Simulation summary

compound  symmetry  method  remark  formation energy per atom [eV per atom]
HfMoTi2O8  P2  GGA-PBEsol  doubtful: it includes the strain energy of another functional's geometry  -2.95
WMoSe4  P-6m2  rev-vdW-DF2  -  -0.62
WMoSe2Te2  P3m1, #156  rev-vdW-DF2  -  -0.36
Ni4AuCuSn2  Amm2, #38  GGA-PBEsol  -  -0.14